DFT results

When Cd8S6TeSe (space group Pm, monoclinic) is calculated with Stillinger-Weber (force field), the Voigt–Reuss–Hill shear modulus is 35.94 GPa, the E_Hill is 89.31 GPa, the maximum zone-centre vibrational frequency of the computational cell is 371.6 cm-1, the ΔE_mix vs. R3m Cd4S3Te and R3m Cd4S3Se is 1.427 meV atom⁻¹, the Poisson's ratio (Hill) is 0.242 and the longitudinal acoustic velocity (polycrystalline average) is 4.535 km/s.

When a Cd-on-Cu substitution (CdCu) in CuBC4N4 (space group P-43m, cubic) (1 out of 4) is calculated with GGA-PBEsol, the calculated maximum bandgap in the neighbourhood of the Fermi energy is 2.905 eV and the calculated HOMO-LUMO gap is 0.000 eV.

When MgCdSSe (space group Pm) is calculated with HSE06 hybrid DFT, the cell parameter a is 5.897 angstrom, the lattice constant b is 4.180 angstrom and the lattice constant c is 8.361 angstrom.

We ran GGA-PBEsol on MnCu2Ga (space group Fm-3m) and found that its volume is 12.4 Å3/atom.